DFT results

1. isolated slab with 4 metal-atom layers built from bulk P42/nmc HfO₂ in the (001) orientation, indexed with a = 3.6 Å, b = 3.6 Å, c = 5.2 Å, 2 × (O → 2 F) per 25 Å² surface cell on each side: HSE06 on r2SCAN+rVV10 geometries (remark: not checked against measurements) total energy of the corresponding bulk phase relative to the bulk m-phase (P21/c) 154.7 meV per cation